First-principles data

formula & symmetry & method & shear modulus [GPa] & tensile modulus [GPa] & Poisson ratio (ν) & calculated density [g/cm³] & hydrostatic bulk modulus [GPa] & universal anisotropy index A^U \\
\hline
MgMnO(AsO4) & P212121 & r²SCAN+U & 27.1 & 71.0 & 0.31 & 3.81 & 55.8 & 1.4 \\